| Compound | Space group | Theory | Result |
|---|---|---|---|
| C15H15N3S | P-1 | r²SCAN+rVV10 | effective mass m_n* for electrons 4° away from the a axis 1.1 mₑ; m_e* (8° from [01−1]) 3.5 mₑ; m_e* (14° from [011]) 23 mₑ |
| Na2CeGeTe4 | P2/m | r²SCAN+rVV10 | m_e*[010] 9.9 mₑ |
| Cs3AgMn2Br8 | P-3m1 | r²SCAN+U+rVV10 | ab-plane effective electron mass 0.47 mₑ; effective electron mass in the c direction 0.63 mₑ |
| Mg2HgF6 | P-31m | r²SCAN | ab-plane effective electron mass 0.64 mₑ; effective electron mass in the c direction 0.60 mₑ |
| Tl2Mn(H2P2O7)2·2H2O | P-1 | r²SCAN+U | m_e* (16° from [11−1]) 0.83 mₑ; m_e* (23° from [1−1−1]) 1.3 mₑ; m_e* (9° from [101]) 1.8 mₑ |
| KFeNbSe3 | P21/m | r²SCAN | m_e*[010] 0.37 mₑ; electron effective mass along [101] 2.2 mₑ |
| Sr2Cu(AsO4)2 | C2/m | r²SCAN | m_e*[010] 4.5 mₑ; electron m* (∥ a) 10 mₑ |
| Nb3TeI3Cl4 | P3m1 | r²SCAN+rVV10 | ab-plane effective electron mass 3.7 mₑ; effective electron mass in the c direction 1.3 mₑ |